DFT results

formula & space group & case & theory & result \\
\hline
Cd2ZnSe3 & I-4m2 & -1% biaxial strain in the (001) plane & GGA-PBE & a-axis length 4.216 Å; cell length c 18.51 Å; density 5.321 g/cc; average nearest-neighbor distance ⟨dNN⟩ 2.586 Å; min. Cd–1NN distance 2.665 Å; largest Cd–ligand distance in the first coordination shell 2.670 Å \\
Al6PAs3Sb2 & Cm & at 8 GPa & GGA-PBE & a-axis length 17.34 Å; unit-cell parameter b 4.005 Å; cell length c 8.034 Å; density 4.043 g/cc; average nearest-neighbor distance ⟨dNN⟩ 2.408 Å; min. Sb–1NN distance 2.559 Å \\